Calculated properties

crystal, space group, case, method, remark, result
monoclinic Ta2PtPd4, "C2/m, monoclinic", -, r2SCAN meta-GGA, -, lattice parameter along the a axis 9.013 Å; lattice constant b 3.786 Å; c-axis lattice parameter 6.389 Å; theoretical density 15.06 g/cm^3; mean distance to the closest neighbouring atom 2.720 Å; cell angle beta (conventional cell) 96.19 °
tetragonal Li2O (dilithium oxide), "P42/mnm, tetragonal", "(001) facet, 13.8 Å film", DFT (PBEsol), -, conduction band minimum below the vacuum level 1.79 eV
(110) tetragonal Sc4RuAg3 surface, "P4/mmm, tetragonal", 6.9 Å film, HSE06 hybrid DFT, -, density of states N(E) averaged over approximately EF ± 0.2 eV 0.682 states/eV per atom
orthorhombic CaSn2O4, "Imma, orthorhombic", "As_{Sn} (2-fold site), 25% As", r2SCAN meta-GGA, doubtful, theoretical largest energy gap near the Fermi level 1.276 eV
SrSnO3, R-3c, -, DFT-LDA, -, formation energy per atom -2.62 eV/atom
orthorhombic KCuO2 (potassium cuprate(III)), "Cmcm, orthorhombic", "(100) facet, 11.2 Å film", DFT (PBEsol), -, specific surface energy 0.26 J/m^2
orthorhombic BaPd4B, "Pnma, orthorhombic", "V_{Ba}^×, 24-atom cell", MGGAC, -, density of states N(E) averaged over approximately EF ± 0.4 eV 0.290 states/eV per atom
BaAgSb, I41md, "(100) surface, 4.7 Å film", GAM, -, conduction band minimum below the vacuum level 1.97 eV
Y5ScCu4, P4/mmm, "(110) surface, 9.7 Å film", HISS, -, theoretical electronic band gap 0.00 eV
(010) monoclinic Sr2Ni2Sn2N surface, "C2/m, monoclinic", 8.3 Å film, r2SCAN meta-GGA, -, vacuum work function 3.76 eV
Hg3ZnTe4, R3m, "(11-20) surface, 4.5 Å film", N12, -, ionisation energy 4.92 eV
Hf2TiV2S10, P-3m1, "neutral S vacancy (site 2 of 5), 45-atom cell", r²SCAN+rVV10, -, mean outward displacement of first-shell atoms from the defect site 0.327 Å; maximum host-atom displacement Δr_max 0.348 Å